DFT results

DFT-LDA run on Ni2CuTe4S2 (space group Cm) (remark: doubtful: it includes the strain energy of another functional's geometry) finished: mixing enthalpy with respect to C2/m Ni2CuTe6 and C2/m Ni2CuS6 = 31.69 meV per atom